{"compound": "polar orthorhombic (Pca21) Hf0.5Zr0.5O2", "system": "(001) film at +3% biaxial strain, one quasi-random Hf16Zr16O64 cell", "method": "r2SCAN+rVV10", "Born effective charge Z* of Hf (average) [e]": 5.24, "Born effective charge Z* of Zr (average) [e]": 5.32, "Born effective charge Z* of O (average) [e]": -2.64}